Simulation summary

orthorhombic Cu12Sn2SiGe (Fmm2); DFT (PBE); d_max from Ge to its first coordination shell: 2.793 Å